LMBJ run on PbBiAsSe5 (space group P-1) finished: hole effective mass mh* harmonically averaged over directions = 0.901 m_e
DFT (r2SCAN) run on MnSr₂CdO₅ (space group Immm, #71) (remark: not the ground state; doubtful) finished: hole effective mass mh* harmonically averaged over directions = 2.213 m_e
r2SCAN-L run on GaYN₂ (space group R3̄m, #166) finished: hole effective mass mh* harmonically averaged over directions = 0.746 m_e
DFT (r2SCAN) run on HfCaSiO₅ (space group C2/c, #15) (remark: doubtful) finished: hole effective mass mh* harmonically averaged over directions = 1.340 m_e
DFT (r2SCAN) run on Zn₅Be₂S₄Se₃ (space group R3m, #160) finished: hole effective mass mh* harmonically averaged over directions = 0.519 m_e
DFT (r2SCAN) run on ordered Mg₀.₄Zn₀.₆S (space group Imm2, #44), uniaxially strained by +1% along [010] finished: hole effective mass mh* harmonically averaged over directions = 0.546 m_e, strain-induced change in total energy = 0.493 meV per atom, uniaxial stress (+ tensile, − compressive) = 0.766 GPa
DFT (r2SCAN) run on ZnFr₄P₂ (space group R3̄m, #166) finished: hole effective mass mh* harmonically averaged over directions = 1.052 m_e, polycrystalline shear modulus in the Voigt-Reuss-Hill approximation = 6.32 GPa, aggregate Young's modulus Y (VRH) = 16.50 GPa, C11 = 23.75 GPa, C12 = 10.96 GPa
r2SCAN+rVV10 run on NO₂ (space group P2₁/c, #14) (remark: doubtful) finished: hole effective mass mh* harmonically averaged over directions = 1.261 m_e
mBEEF run on CH₄ (space group I4̄3m, #217), external pressure of 1 GPa (remark: doubtful) finished: hole effective mass mh* harmonically averaged over directions = 1.773 m_e
r2SCAN+D3(BJ) run on C₁₀H₁₀O₂S₂ (space group C2/c, #15), (010) in-plane biaxial strain of -1.5% (remark: doubtful) finished: hole effective mass mh* harmonically averaged over directions = 3.744 m_e
DFT (PBEsol) run on ScBiCl₆ (space group R3̄, #148) finished: hole effective mass mh* harmonically averaged over directions = 1.624 m_e, polycrystalline shear modulus in the Voigt-Reuss-Hill approximation = 15.15 GPa, aggregate Young's modulus Y (VRH) = 36.95 GPa, C11 = 38.29 GPa, C12 = 6.65 GPa
vdW-DF-cx run on MgCN₂ (space group R3̄m, #166), uniaxially strained by -3% along [0001] finished: hole effective mass mh* harmonically averaged over directions = 1.202 m_e, strain-induced change in total energy = 10.60 meV per atom, uniaxial stress (+ tensile, − compressive) = -9.926 GPa